PET-OMat-S+D3(BJ) (machine-learned potential) predicts that ZrSiC₂ [P3m1, no. 156] (at 2.5 GPa) has an average volume per atom of 13.0 Å3/atom.

PET-OMat-S (machine-learned potential) gives GaHf₂Ti [P4/mmm, no. 123] a C44 of 67.55 GPa, a Voigt-Reuss-Hill Poisson ratio ν_VRH of 0.289, a polycrystalline longitudinal sound velocity of 4.087 km s⁻¹, a polycrystalline transverse sound velocity of 2.226 km s⁻¹ and a θD from the mean sound velocity of 278.0 K.

RPA@r2SCAN predicts that Heusler Fe₂TiGe has a formation enthalpy of -0.43 eV atom⁻¹.

PBEsol gives Na3Sr3P2Sb [P-62m] an electron effective mass of 0.19 mₑ.